Computed values

At the ωB97M-V//r2SCAN+rVV10 level, bis(ethylcyclopentadienyl)ruthenium adsorbed on a full inhibitor layer of aniline (bound by aniline → aniline*; 3.3 per nm²), less one molecule per cell, on amorphous HfO2 with 6.7 F per nm² (1.19 nm² cell) (remark: not checked against measurements; one patch of a glass that a learned potential made; the slab has a lower form) shows a molecular adsorption energy (negative if bound) of -1.23 eV.
At the optB88-vdW//r2SCAN+rVV10 level, H2O adsorbed on a full inhibitor layer of methanethiol (bound by MeSH → CH3S* + ½ H2; 8.1 per nm²) on bare W(110) (1.48 nm² cell) (remark: r2SCAN+rVV10 missed its lab check on layers' densities and losses) shows a molecular adsorption energy (negative if bound) of -0.28 eV.
At the optB88-vdW//r2SCAN+rVV10 level, tricarbonyl(1,3-cyclohexadiene)ruthenium adsorbed on a full inhibitor layer of 3-hexyne (bound by hexyne → C6H9* + ½ H2; 2.8 per nm²) on TiN(100) (clean surface) (supercell area of 1.78 nm²) (remark: not checked against measurements) shows a molecular adsorption energy (negative if bound) of -0.68 eV.